First-principles data

r2SCAN+rVV10//rev-vdW-DF2 gives SiH₃SiHSiH₃ on Me-amd-precovered Ni/Si-terminated NiSi(111) (1.9 Me-amd/nm²) (1.54 nm² cell, Me-amd: N,N'-dimethylacetamidinate) (remark: the same calculation in rev-vdW-DF2 missed its lab check on clean surfaces; the layer rearranges into a higher form than its reference, and a lower one may exist; the search may have missed a lower arrangement of the layer) a formation energy with SiH₄(g) and H₂(g) as reference states of -0.96 eV. r2SCAN+rVV10 predicts that a surface O atom (bonded to 2 Al, and to Si of the adsorbate; 0.3 Å above the adsorbate-free surface's top heavy atom) beside intact adsorbed SiH2(NMe2)2 on clean α-Al₂O₃(0001) (areal coverage of 0.73 per square nanometer) (remark: partly dissociated, with a bond stretched by over 18%; a bond of the surface opens) has a d_min(O–Al) of 1.85 Å, a longest O-Al bond distance of 1.95 Å and a length of the O-Si bond to the adsorbed species of 1.73 Å. harmonic transition-state theory on RPBE//rev-vdW-DF2 gives the surface reaction CH₂C(O)CCHCHC* + O* ⟶ CHC(O)CCHCHC* + OH* on the Pt(111) slab a log10 k_fwd (s⁻¹ per site, unit coverages) at 200 °C of 2.6, a log10 k_fwd (s⁻¹ per site, unit coverages) at 300 °C of 4.4, a log10 k_fwd (s⁻¹ per site, unit coverages) at 400 °C of 5.7 and a log10 of the reverse rate constant in s⁻¹ at 300 °C, per site at unit coverages of 2.4. HISS gives S on O's site next to interstitial H in beta-Ga2O3 [C2/m] (on the O site with 3 Ga neighbours at a mean 1.91 Å, net spin 1 μB at charge +2 and 0 μB at charge +1) (remark: one charge is never the lowest (negative U); the pair isn't bound at some charges; such barriers missed their lab check, and real ones can be far lower) a classical electron capture barrier at charge +2 from the configuration coordinate diagram of 1.86 eV and a Marcus electron-capture barrier, q = +2 of 1.95 eV. HSE06 on r2SCAN geometries predicts that a Zn atom (neighbours O at 1.95 and 2.00 Å; H at 1.64 Å; nearest metal Ga at 3.08 Å; 1.64 Å from the defect) at an O vacancy holding one H (charge 0; as H on metal; the missing O was bonded to 4 Zn; nearest metals Zn at 1.9 Å, Zn at 2.0 Å, Zn at 2.1 Å, Zn at 2.4 Å and Zn at 3.6 Å) in gallium zinc oxide (amorphous, 1 Ga per 5 Zn) (remark: a learned potential made the glass; this form is never the stable one in HSE06) has a spin-up minus spin-down s-electron count in the atomic PAW sphere of -0.003 electrons, an atomic p spin population (PAW sphere) of 0.007 electrons and a local d spin magnetization in the PAW sphere of 0.005 electrons. r2SCAN predicts that Y diffusing by the vacancy mechanism in TiSi₂ [Cmcm, no. 63] (Ti-site substitution plus Ti vacancy, a < c < b cell convention, element-rich limits at the elemental phases or spontaneous vacancy onset, ignoring other compounds) (remark: this method missed its lab check; an upper bound; diffusion in real samples may be far faster) has an activation energy of diffusion with equilibrium vacancies, Ti-rich of 8.22 eV and an activation energy of diffusion with equilibrium vacancies, Si-rich of 6.81 eV. LDA gives antipolar orthorhombic (Pbca) HfO2 with La on 6.25% of the cation sites and Nb on 6.25% of the cation sites (clamped to the polar phase's (001) plane at 0% biaxial strain, in its own lowest orientation, one quasi-random Hf28La2Nb2O64 cell) (remark: not checked against measurements) a shortest axis of the pseudocubic unit cell of 4.991 Å, a pseudocubic lattice parameter bpc, with apc ≤ bpc ≤ cpc of 5.017 Å and a longest pseudocubic lattice parameter of 5.203 Å. r2SCAN predicts that an O atom (bonded to 2 In and 1 Ga; 3.72 Å from the defect) at an O vacancy holding one H (charge -1; as H on metal; the missing O was bonded to 3 In and 1 Ga; nearest metals In at 1.6 Å, Ga at 1.7 Å, In at 2.4 Å, In at 2.4 Å and Ga at 3.6 Å) in indium gallium oxide (amorphous, 1 In per 1 Ga) (remark: not checked against measurements; a learned potential made the glass; metals trap two of the electrons, and in HSE06 such forms are almost never as stable as charge +1; without the cell's charged background, about 0.2 eV higher per unit of positive charge; with the core hole its sign may differ) has an initial-state O 1s core-level shift (CLS) from the mean O binding energy in the defect-free film of -0.32 eV and an initial-state chemical shift of the O 1s XPS binding energy from the same atom's defect-free value of 0.09 eV. HSE06 gives the Y_Hf–Hᵢ pair in polar orthorhombic HfO₂ [Pca2₁, no. 29] (charge +1, spin 1/2, about C1 symmetry, nucleus: Y with 8 O at 2.14 to 3.06 Å and 1 H at 2.75 Å, part of the defect, 2.39 Å from the atom with the most spin) (remark: the electron may be partly the host's own; the isotropic part lacks core polarization) a smallest-magnitude principal value of the ⁸⁹Y hyperfine tensor of 0.21 MHz, a ⁸⁹Y HFC principal value (middle in magnitude) of 1.81 MHz and a largest-magnitude principal value of the ⁸⁹Y hyperfine tensor of 1.89 MHz. HSE06 gives N on C's site next to a vacancy of C in C [Fd-3m] (charge 0, spin 1/2, about Cs symmetry, nucleus: C with 4 C at 1.53 to 1.55 Å, 2.42 Å from the atom with the most spin, mean of 2 alike, the higher in isotropic coupling's size of 2 such) (remark: may be spin-contaminated) a ¹³C hyperfine tensor eigenvalue with the smallest absolute value of 28.7 MHz, an intermediate-magnitude principal value of the ¹³C hyperfine tensor of 29.1 MHz, a largest-magnitude principal value of the ¹³C hyperfine tensor of 43.5 MHz and a core-polarization contribution to the ¹³C isotropic hyperfine coupling constant of -4.71 MHz. harmonic transition-state theory on RPBE//rev-vdW-DF2 gives *CH₃OH → *CH₂OH + *H on C₆H₆*-precovered Mo(321), 1.2 C₆H₆* nm⁻² (simulation cell of 1.67 nm² in the surface plane) a log10 of the forward rate constant in s⁻¹ at 200 °C of 4.7, a log10 of the forward rate constant in s⁻¹ at 300 °C of 6.0, a log10 of the forward rate constant in s⁻¹ at 400 °C of 6.9 and a log10 of the reverse rate constant in s⁻¹ at 300 °C, per site at unit coverages of 0.7. PBEsol on r2SCAN geometries predicts that the Pd_Si defect in NbSi₂ [P6₂22, no. 180] (remark: not checked against measurements) has a Pd impurity formation energy, referenced to bulk Pd and bulk Si of 1.18 eV. HISS predicts that a V_S–2H complex near the a-HfO₂/monolayer WS₂ interface (interface 1, 1.5 Å deep in the monolayer WS₂) (remark: one site in one model; one charge is only metastable; its depth differs with its charge; the same calculation in HSE06 missed its lab check) has a Fermi level at the 0/-1 charge-state crossover, relative to the monolayer WS₂ VBM of 2.26 eV. DD-RSH-CAM predicts that the Clᵢ defect in α-NbO₂ [I4₁/a, no. 88] (remark: the guest may have taken a host atom's site; this charge state isn't settled) has a nearest-neighbour Cl–Nb distance, charge state +7 of 2.42 Å. r2SCAN ΔSCF on r2SCAN+rVV10 geometries gives a C atom (in C4H8O; bonded to 2 H and 2 C; one of 2 alike) of reacted butanal (turned into C5H11O (with CH3 from the slab, on Si)) on amorphous SiO2 with 2.1 OSiMe3 and 2.1 OH per nm² (coverage 0.69 per nm²) (remark: not checked against measurements; one small patch, and a learned potential made the glass; the surface is metastable, as it has a lower form; other products may be lower) a core-level C 1s binding-energy shift (relative to C bonded to 2 H and 2 C in gaseous butanal, a mean over 2 such atoms) of -1.70 eV, an initial-state part of the C 1s shift (relative to C bonded to 2 H and 2 C in gaseous butanal, a mean over 2 such atoms) of -0.70 eV and a final-state (screening) part of the C 1s shift (relative to C bonded to 2 H and 2 C in gaseous butanal, a mean over 2 such atoms) of -1.00 eV. optB88-vdW//rev-vdW-DF2 predicts that the MoF₂–MoSi₂(110) adsorption system (tetragonal substrate, molybdenum/silicon surface termination) (remark: the same calculation in rev-vdW-DF2 missed its lab check) has a formation energy referenced to solid Mo and gas-phase HF and H₂ of -1.57 eV. r2SCAN+rVV10//rev-vdW-DF2 predicts that the elementary step Si₂H₆* → SiH₃SiH₂* + H* on NiSi₂(111) (Si termination) with CO pre-adsorbed at 7.8 per nm² (simulation cell of 1.15 nm² in the surface plane) (remark: the same calculation in rev-vdW-DF2 missed its lab check on clean surfaces' barriers; the layer has a lower arrangement that the search missed; the surface itself rearranges; counts from the reactant's rearranged layer; the top may be too high, as its layer is in a higher form than the reactant's; the layer is metastable; only an estimate, as no saddle converged) has a change in apparent activation energy relative to the clean surface, both measured from the gas phase of -0.07 eV. RPBE//rev-vdW-DF2 gives NH₂NH adsorbed on the Ir(111) surface precovered with 7.8 × 10^14 CO/cm² (simulation cell of 1.03 nm² in the surface plane) (remark: the same calculation in rev-vdW-DF2 missed its lab check on clean surfaces; the layer rearranges into a higher form than its reference, and a lower one may exist) a formation energy with NH₃(g) and H₂(g) as reference states of 2.18 eV and a shift in adsorption energy vs. the clean surface (positive if weaker) of 0.76 eV. HSE06 on r2SCAN geometries gives heavily doped AlSb (F-43m) with 3.12% substitution of Sb by C ([C] = 5.4×10²⁰ cm⁻³) (periodically arranged neutral impurities, cell dimensions from r2SCAN+rVV10 for the undoped crystal, no spin-orbit interaction) (remark: this method missed its lab check) an optical effective mass m*_opt (undoped host, rigid bands, same hole concentration) of 0.413 m_e and an unscreened plasma energy of the undoped host in the rigid-band approximation at the same hole concentration of 1.34 eV. RPBE ΔSCF on r2SCAN+rVV10 geometries gives a surface Ta atom (bonded to 5 N, and to C of the adsorbate; 0.6 Å below the adsorbate-free surface's top heavy atom; one of 2 alike) beside reacted CF2 (split into C (on N and Ta) and 2 × F (on Ta)) on bare cubic TaN(100), distorted (coverage 0.65 per nm²) (remark: its lab check passed, but had no case like this; the thin slab distorts; the surface is metastable, as it has a lower form; the slab is probably too thin, so it may be 0.4 eV off; its calibration, in a metal, may not carry over; other products may be lower) a BE(Ta 4f7/2) relative to the Fermi edge with single-line experimental calibration of 23.85 eV. r2SCAN+rVV10//rev-vdW-DF2 gives SiH₂Br₂ on ZrSi₂(021) (axes c < a < b), Si termination (remark: the same calculation in rev-vdW-DF2 missed its lab check on binding energies) a harmonic Gibbs free energy of adsorption at 10 Pa and 200 °C of 0.74 eV, a harmonic Gibbs free energy of adsorption at 10 Pa and 300 °C of 0.99 eV and a harmonic Gibbs free energy of adsorption at 10 Pa and 400 °C of 1.24 eV. optB88-vdW//rev-vdW-DF2 predicts that the surface reaction SiH₃I_ads → SiH₂I_ads + H_ads on CoSi₂(110), Co/Si termination (remark: the same calculation in rev-vdW-DF2 missed its lab check; it probably has a faster way to split) has an ETS − EIS, with the adsorbed reactant as initial state of 0.12 eV and an ETS − E(gas-phase reactant) of -1.24 eV. r2SCAN+rVV10 gives GaMe3 adsorbed on β-Si3N4(10-10) with 4.5 NH2 and 4.5 NH per nm² (associative (non-dissociative) adsorption at 0.76 nm⁻²) a shortest Ga-N bond length between adsorbate and surface of 2.12 Å and a largest Δd(Ga-C) on adsorption of 0.047 Å. r2SCAN gives an O atom (bonded to 4 In; 2.80 Å from the defect) at interstitial H (charge -1; as H on metal; nearest metals In at 1.8 Å, In at 1.9 Å, In at 2.8 Å, Ga at 3.1 Å and In at 3.5 Å) in amorphous mixed oxide of indium, gallium and zinc in the atomic proportions 5:1:6 (remark: such values missed their lab check; a learned potential made the glass; usually not the lowest form at this charge; includes a lasting rearrangement of the glass) a C_Q(¹⁷O) of 3.08 MHz and an electric-field-gradient (EFG) asymmetry η of 0.48.